First-principles data

At the r2SCAN+rVV10 level, the W adatom on freestanding monolayer 2H-WSe₂ under 2% biaxial tensile strain shows a thermodynamically stable charge state with the Fermi level at mid-gap of 0.00 e.
According to dielectric-dependent range-separated hybrid r2SCAN, free-standing 2H-MoTe₂ monolayer with Os at the Mo site has a thermodynamically stable charge state with the Fermi level at mid-gap of 0.00 e, a highest accessible stable charge state q of 2 e and a smallest stable q (signed) of -1 e.
At the dielectric-dependent range-separated hybrid r2SCAN level, an adatom of Ni on free-standing monolayer 2H-MoSe2 shows a thermodynamically stable charge state with the Fermi level at mid-gap of 0.00 e, a highest accessible stable charge state q of 1 e and a smallest stable q (signed) of 0.00 e.
According to rev-vdW-DF2, P on S's site beside a vacancy of S across the layer in free-standing monolayer 2H-WS₂ has a thermodynamically stable charge state with the Fermi level at mid-gap of -1 e.
According to r2SCAN+rVV10, Cl on S's site in free-standing monolayer 2H-MoS2 (remark: a further charge may be stable) has a thermodynamically stable charge state with the Fermi level at mid-gap of 1 e.